DFT results

Task: estimate the r2SCAN result for La3AlO (space group Pm-3m).
Answer: density of states within about 0.4 eV of the Fermi level 0.651 states/eV per atom, shear modulus (Hill average) 41.00 GPa, Young's modulus (Hill average) 103.2 GPa, elastic constant C11 133.4 GPa, elastic constant C12 40.01 GPa and elastic constant C44 37.58 GPa

Q: What does PBEsol give for Mg$_{2}$Y$_{6}$Ga$_{3}$Si (space group I4mm, no. 107) (-0.8% (001) biaxial strain)?
A: The density of states within about 0.4 eV of the Fermi level is 0.664 states/eV per atom, the energy relative to the unstrained cell is 0.553 meV/atom and the mean in-plane stress, positive in tension is -0.477 GPa.

Task: estimate the LDA result for CuSnO3 (space group Pnma).
Answer: density of states within about 0.4 eV of the Fermi level 0.598 states/eV per atom, spin polarisation near the Fermi level -51.40 % and largest spin moment on one atom 0.561 μB

Task: estimate the r2SCAN result for SrCa3N4H2 (space group P1).
Answer: density of states within about 0.4 eV of the Fermi level 0.343 states/eV per atom, highest zone-centre vibration of the computed cell 1272 cm⁻¹ and energy of mixing from Sr2N2H and Ca2N2H in the C2/c structure 5.770 meV/atom

Q: What does HISS give for TiMnPt$_{2}$ (space group I4/mmm, no. 139)?
A: The density of states within about 0.4 eV of the Fermi level is 0.241 states/eV per atom, the spin polarisation near the Fermi level is -11.77 % and the largest spin moment on one atom is 4.440 μB.

Task: estimate the optB86b-vdW result for NbTiS$_{4}$ (space group P$\bar{1}$, no. 2).
Answer: density of states within about 0.4 eV of the Fermi level 0.485 states/eV per atom

Task: estimate the HSE06 result for Ba6NaCd2In3 (space group Immm) (+2% biaxial strain in the (010) plane, other dimensions held).
Answer: density of states within about 0.4 eV of the Fermi level 0.733 states/eV per atom, energy relative to the unstrained cell 4.456 meV/atom and mean in-plane stress, positive in tension 0.810 GPa

Q: What does HSE06+D3(BJ) give for Ta$_{2}$CSe$_{2}$ (space group C2/m, no. 12)?
A: The density of states within about 0.4 eV of the Fermi level is 0.165 states/eV per atom.